BaSrHf₂O₆ (space group #123), +3% biaxial strain in the (001) plane | r2SCAN+rVV10 | calculated smallest direct gap: 4.266 eV
t-ZrO₂ | DFT (r2SCAN) | calculated smallest direct gap: 4.709 eV [measured: ZrO2 (tetragonal, P42/nmc): smallest direct gap = 5.87 eV (film, nanostructure, 5 nm layers in Al2O3 nanolaminate, Al2O3 absorption subtracted, optical transmission and reflection)]
Sn2S3Se (space group P2/m) | PBEsol+D3 (remark: doubtful: it includes the strain energy of another functional's geometry) | energy relative to the P21/m order: 0.722 meV/atom
ordered In₀.₅Ga₀.₅Se (space group #160) | r2SCAN+D3(BJ) | shear modulus (Hill average): 19.86 GPa | Young's modulus (Hill average): 49.39 GPa | elastic constant C11: 83.48 GPa | elastic constant C12: 24.99 GPa | elastic constant C13: 11.97 GPa
RuIrO4 (space group Cmmm), -1.6% biaxial strain in the (010) plane | DFT (r2SCAN) | density of states within about 0.2 eV of the Fermi level: 0.420 states/eV per atom | energy relative to the unstrained cell: 13.59 meV/atom | mean in-plane stress, positive in tension: -12.75 GPa
TaNbO₅ (space group #11), +0.8% biaxial strain in the (001) plane | DFT-PBEsol | hole mass (harmonic mean over directions): 2.281 m_e
ordered Sn₀.₅Ge₀.₅N (space group #122), at 16 GPa | DFT (LDA) | density of states within about 0.2 eV of the Fermi level: 0.026 states/eV per atom
Ti₃Nb₃Al₂C₄ (space group #156) | DFT-PBEsol | energy of formation: -0.75 eV per atom